crystal; functional; remark; rate constant k(25 °C) per path for descent of the step by the exchange mechanism [s⁻¹]; rate constant k(100 °C) per path for descent of the step by the exchange mechanism [s⁻¹]; rate constant k(250 °C) per path for descent of the step by the exchange mechanism [s⁻¹]; rate constant k(400 °C) per path for descent of the step by the exchange mechanism [s⁻¹]
Cr monomer at an A step (square microfacet) on Ru(0001); transition-state theory on PBEsol; "the same calculation in r2SCAN+rVV10 missed its lab check on barriers; functionals disagree on its spin; the prefactor is assumed, and may be tenfold off"; 260000; 8.7e+06; 4.8e+08; 4.4e+09